* Na₃GeTe₃ (space group P2₁/c), (111̄) surface plane: r2SCAN meta-GGA specific surface energy 0.2 J/m²
* Gd₇Ni₂Te₂ (space group Imm2), (013) surface plane: r2SCAN meta-GGA specific surface energy 0.8 J/m²
* CaBi4S7 (space group C2/m), (001) surface: r²SCAN+rVV10 specific surface energy 0.3 J/m²
* Sc₂RuIr (space group Fm3̄m), (311) surface plane: r2SCAN meta-GGA specific surface energy 2.4 J/m²